Simulation summary

Task: estimate the r2SCAN+rVV10 result for orthorhombic Ga7AsN8 (#36).
Answer: magnetic moment 0.0 μB per atom

Q: What does r2SCAN, with independent particles give for VW2B6 (R-3m) (gap: HSE06, wavelength: 248, period: 100, width: 30, height: 150)?
A: The thin-film refractive index (n) at λ = 248 nm is 2.61 and the extinction coefficient κ of the film at a wavelength of 248 nm is 1.91.

Q: What does linear response in r2SCAN give for Mo3C2 (Pnnm)?
A: The electron-phonon mass enhancement parameter λ is 0.86.

Task: estimate the r2SCAN+rVV10 with the gap of HSE06, with independent particles result for orthorhombic GaNaK2Sb2 (#72).
Answer: largest principal value of the long-wavelength refractive index n_∞ 3.00 and single-oscillator energy E_0 3.3 eV

Q: What does r2SCAN give for the (10-10) surface plane of trigonal SnPd3Mg6 (#164)?
A: The E_vac − E_F is 3.7 eV.

Task: estimate the r2SCAN result for rhombohedral Th4Nd3N7 (#146).
Answer: K_0 167 GPa

Task: estimate the r2SCAN result for the (20-1) surface plane of monoclinic GaBi2O5 (#15).
Answer: surface energy σ 0.6 J m⁻²

Task: estimate the optB86b-vdW result for monoclinic LaSbTe (#11).
Answer: magnetic moment 0.0 μB per atom

Q: What does r2SCAN give for tetragonal Au2CaNa2 (#136)?
A: The r2SCAN electron-phonon resistivity at 300 K in the lowest-resistivity direction is 27.53 μΩ cm, the resistivity ratio of the least conductive to the most conductive direction at the r2SCAN level is 1.08, the r2SCAN electron-phonon resistivity at 77 K in the Ziman approximation is 6.38 μΩ cm, the r2SCAN phonon-limited TCR at 300 K is 0.342 % per K, the Drude momentum relaxation time at T = 300 K calculated with r²SCAN is 19.3 fs and the unscreened plasma frequency ω_p from the r²SCAN functional is 2.96 eV.

Q: What does Boltzmann equation in r2SCAN+rVV10 give for rhombohedral VAsO3 (#148) (temperature: 300)?
A: The mode-averaged phonon linewidth normalized by frequency at 300 K in r2SCAN with van der Waals corrections is 1.0 % and the r2SCAN BTE coherent share of κ_lat at 300 K is 0.58 %.

Q: What does HSE06 give for monoclinic NiBr2O6 (#4) (temperature: 300)?
A: The 4-phonon scattering normalised by total scattering for heat-transporting modes at 300 K (phonon Boltzmann equation, HSE06 hybrid DFT) is 34.7 % and the Λ at κ_cum/κ_L = 0.5 (HSE06 phonon BTE, 300 K) is 14.7 nm.

Task: estimate the r2SCAN result for monoclinic InCd2Au3 (#13).
Answer: density ρ 13.45 g cm⁻³, cohesive energy of the solid 2.66 eV per atom and total DOS at the Fermi energy 0.263 per eV per atom

Task: estimate the r2SCAN+rVV10 result for Tl2InGaTe4 (P42/mcm).
Answer: density ρ 7.22 g cm⁻³, decomposition energy (negative if stable) 4 meV per atom and cohesive energy of the solid 3.01 eV per atom

Task: estimate the r2SCAN+U result for monoclinic MoSrO4 (#14).
Answer: r2SCAN+U BTE 4ph share of heat-carrying phonon scattering at T = 300 K 28.7 %

Q: What does r2SCAN give for the (211) surface of FeZn7 (Fm-3m)?
A: The surface energy σ is 1.1 J m⁻².

Task: estimate the Boltzmann equation in r2SCAN+U result for monoclinic VMg3O4 (#13).
Answer: mode-averaged phonon linewidth normalized by frequency at 300 K in r2SCAN with a Hubbard U correction 0.7 %